DFT results

According to r2SCAN+rVV10, AgMgIn2Te4 in Fmm2 (remark: metallic, and in good metals electrons carry most of the heat) has a bulk over shear modulus of 2.80, a longitudinal sound speed of 3.02 km/s, a transverse sound speed of 1.49 km/s, a mean sound speed of 1.67 km/s, a Debye temperature of 153 K and a minimum lattice thermal conductivity of 0.32 W/(m K).
At the DFT (r2SCAN) level, ScHf2Zr3N6 in C2/m (remark: metallic, and in good metals electrons carry most of the heat) shows a bulk over shear modulus of 1.56, a longitudinal sound speed of 7.36 km/s, a transverse sound speed of 4.33 km/s, a mean sound speed of 4.80 km/s, a Debye temperature of 628 K and a minimum lattice thermal conductivity of 1.7 W/(m K).
At the DFT (r2SCAN) level, LaGeF in Cmcm (remark: metallic, and in good metals electrons carry most of the heat) shows a bulk over shear modulus of 1.78, a longitudinal sound speed of 4.90 km/s, a transverse sound speed of 2.78 km/s, a mean sound speed of 3.09 km/s, a Debye temperature of 340 K and a minimum lattice thermal conductivity of 0.79 W/(m K).
According to DFT (r2SCAN), Bi2SiO5 in Cmc21 has a bulk over shear modulus of 1.45, a longitudinal sound speed of 4.28 km/s, a transverse sound speed of 2.56 km/s, a mean sound speed of 2.83 km/s, a Debye temperature of 350 K and a minimum lattice thermal conductivity of 0.90 W/(m K).
According to DFT (r2SCAN), MgZr2Pt2 in P4/mbm (remark: metallic, and in good metals electrons carry most of the heat) has a bulk over shear modulus of 3.02, a longitudinal sound speed of 4.53 km/s, a transverse sound speed of 2.17 km/s, a mean sound speed of 2.44 km/s, a Debye temperature of 271 K and a minimum lattice thermal conductivity of 0.68 W/(m K).
At the r2SCAN+rVV10 level, ZnInBi in F-43m (remark: metallic, and in good metals electrons carry most of the heat) shows a bulk over shear modulus of 4.87, a longitudinal sound speed of 2.81 km/s, a transverse sound speed of 1.13 km/s, a mean sound speed of 1.28 km/s, a Debye temperature of 128 K and a minimum lattice thermal conductivity of 0.32 W/(m K).
According to DFT (r2SCAN), La3Ga2Si2 in C2/m (remark: metallic, and in good metals electrons carry most of the heat) has a bulk over shear modulus of 1.53, a longitudinal sound speed of 4.35 km/s, a transverse sound speed of 2.57 km/s, a mean sound speed of 2.85 km/s, a Debye temperature of 291 K and a minimum lattice thermal conductivity of 0.62 W/(m K).
According to DFT (r2SCAN), Hf2NbCo2 in Immm (remark: metallic, and in good metals electrons carry most of the heat) has a bulk over shear modulus of 3.48, a longitudinal sound speed of 4.53 km/s, a transverse sound speed of 2.07 km/s, a mean sound speed of 2.33 km/s, a Debye temperature of 273 K and a minimum lattice thermal conductivity of 0.75 W/(m K).
At the DFT (r2SCAN) level, La2Pt3AgAl4 in P-4m2 (remark: metallic, and in good metals electrons carry most of the heat) shows a bulk over shear modulus of 4.63, a longitudinal sound speed of 4.06 km/s, a transverse sound speed of 1.66 km/s, a mean sound speed of 1.88 km/s, a Debye temperature of 207 K and a minimum lattice thermal conductivity of 0.56 W/(m K).
At the DFT (r2SCAN) level, Ni8Ru in I4/mmm (remark: metallic, and in good metals electrons carry most of the heat) shows a bulk over shear modulus of 2.07, a longitudinal sound speed of 6.16 km/s, a transverse sound speed of 3.34 km/s, a mean sound speed of 3.73 km/s, a Debye temperature of 499 K and a minimum lattice thermal conductivity of 1.4 W/(m K).
According to DFT (r2SCAN), Mg4Ni2GaAl in P-6m2 (remark: metallic, and in good metals electrons carry most of the heat) has a bulk over shear modulus of 1.63, a longitudinal sound speed of 5.96 km/s, a transverse sound speed of 3.46 km/s, a mean sound speed of 3.84 km/s, a Debye temperature of 449 K and a minimum lattice thermal conductivity of 1.1 W/(m K).
At the DFT (r2SCAN) level, CoPd6Ag in P4/mmm (remark: metallic, and in good metals electrons carry most of the heat) shows a bulk over shear modulus of 3.54, a longitudinal sound speed of 4.51 km/s, a transverse sound speed of 2.04 km/s, a mean sound speed of 2.30 km/s, a Debye temperature of 279 K and a minimum lattice thermal conductivity of 0.79 W/(m K).
At the DFT (r2SCAN) level, Zn2OS in I-42d shows a bulk over shear modulus of 2.78, a longitudinal sound speed of 5.73 km/s, a transverse sound speed of 2.82 km/s, a mean sound speed of 3.17 km/s, a Debye temperature of 381 K and a minimum lattice thermal conductivity of 1.0 W/(m K).
According to r2SCAN+rVV10, BaSn4Sb2 in R-3m (remark: metallic, and in good metals electrons carry most of the heat) has a bulk over shear modulus of 3.44, a longitudinal sound speed of 2.59 km/s, a transverse sound speed of 1.18 km/s, a mean sound speed of 1.33 km/s, a Debye temperature of 125 K and a minimum lattice thermal conductivity of 0.27 W/(m K).
At the DFT (r2SCAN) level, CaScAlSiO6 in C2 shows a bulk over shear modulus of 1.75, a longitudinal sound speed of 7.87 km/s, a transverse sound speed of 4.48 km/s, a mean sound speed of 4.98 km/s, a Debye temperature of 653 K and a minimum lattice thermal conductivity of 1.8 W/(m K).
At the DFT (r2SCAN) level, Ca2Ag3Zn in Cm (remark: metallic, and in good metals electrons carry most of the heat) shows a bulk over shear modulus of 2.85, a longitudinal sound speed of 3.72 km/s, a transverse sound speed of 1.82 km/s, a mean sound speed of 2.04 km/s, a Debye temperature of 216 K and a minimum lattice thermal conductivity of 0.52 W/(m K).
According to DFT (r2SCAN), Ba2GaSn2 in C2/m (remark: metallic, and in good metals electrons carry most of the heat) has a bulk over shear modulus of 1.60, a longitudinal sound speed of 3.18 km/s, a transverse sound speed of 1.86 km/s, a mean sound speed of 2.06 km/s, a Debye temperature of 189 K and a minimum lattice thermal conductivity of 0.37 W/(m K).
According to r2SCAN+rVV10, AgBiO2 in P21/m has a bulk over shear modulus of 2.93, a longitudinal sound speed of 2.79 km/s, a transverse sound speed of 1.35 km/s, a mean sound speed of 1.52 km/s, a Debye temperature of 176 K and a minimum lattice thermal conductivity of 0.47 W/(m K).
According to DFT (r2SCAN), ScPtAl5 in P4/mmm (remark: metallic, and in good metals electrons carry most of the heat) has a bulk over shear modulus of 1.64, a longitudinal sound speed of 6.21 km/s, a transverse sound speed of 3.60 km/s, a mean sound speed of 4.00 km/s, a Debye temperature of 461 K and a minimum lattice thermal conductivity of 1.1 W/(m K).
According to r2SCAN+rVV10, Rb2Sc2PaS6 in C2/m has a bulk over shear modulus of 1.74, a longitudinal sound speed of 4.37 km/s, a transverse sound speed of 2.50 km/s, a mean sound speed of 2.77 km/s, a Debye temperature of 274 K and a minimum lattice thermal conductivity of 0.57 W/(m K).
According to DFT (r2SCAN), Ca3InGa2 in P4/mmm (remark: metallic, and in good metals electrons carry most of the heat) has a bulk over shear modulus of 1.51, a longitudinal sound speed of 4.35 km/s, a transverse sound speed of 2.58 km/s, a mean sound speed of 2.85 km/s, a Debye temperature of 289 K and a minimum lattice thermal conductivity of 0.61 W/(m K).
At the r2SCAN+U level, CaMn(PO4)2 in C2/m shows a bulk over shear modulus of 1.39, a longitudinal sound speed of 7.11 km/s, a transverse sound speed of 4.31 km/s, a mean sound speed of 4.76 km/s, a Debye temperature of 627 K and a minimum lattice thermal conductivity of 1.7 W/(m K).
According to DFT (r2SCAN), ScAlCO in P6_3mc has a bulk over shear modulus of 1.45, a longitudinal sound speed of 9.97 km/s, a transverse sound speed of 5.98 km/s, a mean sound speed of 6.62 km/s, a Debye temperature of 870 K and a minimum lattice thermal conductivity of 2.4 W/(m K).
According to DFT (r2SCAN), CrV3S6 in P-1 has a bulk over shear modulus of 1.23, a longitudinal sound speed of 6.09 km/s, a transverse sound speed of 3.80 km/s, a mean sound speed of 4.19 km/s, a Debye temperature of 485 K and a minimum lattice thermal conductivity of 1.2 W/(m K).